First-principles data

B-type Y2O3, +1.5% uniaxial strain parallel to [100]
functional: HSE06
largest Y–ligand distance in the first coordination shell: 2.754 angstrom
⟨ε⊥⟩: -0.414 %

Y2Ir2Cu (space group Immm), -4.5% uniaxial strain along [010]
functional: r2SCAN
largest Y–ligand distance in the first coordination shell: 3.543 angstrom
⟨ε⊥⟩: 1.825 %

Y2Se3 (space group C2/m), +3% biaxial strain in the (001) plane
functional: HSE06
largest Y–ligand distance in the first coordination shell: 2.995 angstrom
εzz (z normal to the (001) plane): -2.160 %

monoclinic YWN3 (space group Pm), under biaxial strain of +1.2% in the (001) plane
functional: r2SCAN
largest Y–ligand distance in the first coordination shell: 2.375 angstrom
εzz (z normal to the (001) plane): -0.932 %

orthorhombic YRhIn2 (space group Cmcm)
functional: r2SCAN
largest Y–ligand distance in the first coordination shell: 3.444 angstrom

orthorhombic YNiB2 (space group Amm2)
functional: r2SCAN
largest Y–ligand distance in the first coordination shell: 3.139 angstrom

monoclinic Zn2Y2Cu2As3P (space group Cm), under biaxial strain of +2% in the (001) plane
functional: r2SCAN
largest Y–ligand distance in the first coordination shell: 3.551 angstrom
εzz (z normal to the (001) plane): -1.941 %

monoclinic YScAg4 (space group C2/m), under biaxial strain of +1% in the (010) plane
functional: r2SCAN
largest Y–ligand distance in the first coordination shell: 3.052 angstrom
εzz (z normal to the (010) plane): -1.221 %